{"compound": "MgS", "space_group": "P63mc", "system": "electrons", "method": "r2SCAN + SOC", "(PF/τ)_max (300 K, abs(S) ≥ 100 μV/K) [×10¹⁰ W/(m K² s)]": 2.2}
{"compound": "MnFe3Si8", "space_group": "P4/mmm", "method": "r2SCAN + SOC", "orbital moment per Mn atom (M ∥ a) [μB]": 0.031}
{"compound": "NaMnF3", "space_group": "R3c", "method": "r2SCAN + SOC", "local orbital moment on Mn for spin quantisation along the c axis [μB]": 0.002, "orbital moment per Mn atom (M ∥ a) [μB]": 0.002}
{"compound": "PbAl2O4", "space_group": "Ama2", "method": "r2SCAN", "remark": "signs depend on the cell's orientation", "linear EO (Pockels) coefficient r33 [pm/V]": -0.03}
{"compound": "V2MoSe6", "space_group": "C2/m", "method": "r2SCAN", "asymptotic Curie temperature [K]": -0.096}
{"compound": "TiRuPtGa", "space_group": "I-4m2", "method": "r2SCAN", "main component V_zz of the EFG tensor at Pt [×10²¹ V/m²]": 14.0, "electric field gradient asymmetry η at the platinum nucleus": 0.00}
{"compound": "P-6m2 NbN(10-10) on Ia-3d Y3Al5O12(110)", "method": "r2SCAN+rVV10", "remark": "this method failed a lab check: work of separation", "separation work [J/m²]": 1.41}
{"compound": "Mg8Pt4B", "space_group": "Fd-3m", "method": "r2SCAN", "main component V_zz of the EFG tensor at Pt [×10²¹ V/m²]": -14.8, "electric field gradient asymmetry η at the platinum nucleus": 0.00}
{"compound": "VWRhPt", "space_group": "Pmmm", "method": "r2SCAN", "main component V_zz of the EFG tensor at Pt [×10²¹ V/m²]": -4.35, "electric field gradient asymmetry η at the platinum nucleus": 0.91}
{"compound": "LiCuAu2", "space_group": "P4/mmm", "method": "r2SCAN", "electric field gradient asymmetry η at the gold nucleus": 0.16, "Au quadrupolar coupling constant C_Q (absolute value) [MHz]": 185, "highest nuclear quadrupole resonance frequency of gold [MHz]": 92.9}
{"compound": "SrIr2Zn2B", "space_group": "P4/mmm", "method": "r2SCAN", "Ir quadrupolar coupling constant C_Q (absolute value) [MHz]": 470, "highest nuclear quadrupole resonance frequency of iridium [MHz]": 245}
{"compound": "CsLiHgCl4", "space_group": "P2_1/m", "method": "r2SCAN+rVV10", "main component V_zz of the EFG tensor at Hg [×10²¹ V/m²]": -21.1, "electric field gradient asymmetry η at the mercury nucleus": 0.98, "Hg quadrupolar coupling constant C_Q (absolute value) [MHz]": 197, "highest nuclear quadrupole resonance frequency of mercury [MHz]": 114}
{"compound": "LaCuOS", "space_group": "P4/nmm", "method": "r2SCAN + SOC", "undoped conductivity σ along lattice vector a divided by scattering time τ at 900 K [×10¹⁸ per Ω m s]": 8e-05, "intrinsic electrical conductivity in the c direction divided by the relaxation time at 900 K [×10¹⁸ per Ω m s]": 6.3e-06}
{"compound": "silver(001)/BaO-terminated barium titanate (001) (cubic perovskite structure)", "method": "r2SCAN+rVV10 with HSE06 band edges", "Schottky barrier Φ_n [eV]": 1.89}
{"compound": "Ba2Te3", "space_group": "P-1", "method": "r2SCAN+rVV10 shifted to the HSE06 gap", "calculated onset–gap separation (E_onset − E_gap) [eV]": 0.36, "absorption coefficient at 589 nm from direct transitions [per μm]": 20}
{"compound": "a-Ti0.8Al0.2O1.9/gallium arsenide gate stack", "method": "r2SCAN with hybrid band edges", "remark": "a learned potential made the glass; this method failed its lab check", "conduction-band offset ΔE_c (insulator relative to the semiconductor) [eV]": 0.933}